crystal, space group, case, method, remark, result
ordered In0.5Al0.5P, P-4m2, Fe_In, DD-RSH-CAM, this method missed its lab check on levels, photoluminescence linewidth at 300 K for recombination of a conduction-band electron with the defect in charge state 0 0.25 eV
ordered AlSb0.125As0.875, F-43m, "P_Al, site 16e of an ordered alloy, neighbours 3×As and 1×Sb, ⟨d⟩ = 2.49 Å", HSE06, -, photoluminescence linewidth at 300 K for recombination of a conduction-band electron with the defect in charge state +2 0.27 eV